formula & symmetry & case & theory & result \\
\hline
Si3H & P-3m1 & sheet, 2 layers & rev-vdW-DF2 & electron affinity 3.95 eV \\
Ge7Si5 & P3m1 & As substituting for Ge (site 6 of 7), 3.57% As & DFT-PBE & lattice constant a 3.977 Å; lattice constant c 19.65 Å; mean distance from the doped site to its 4 nearest neighbours 2.503 Å; change in volume per atom 0.314 % \\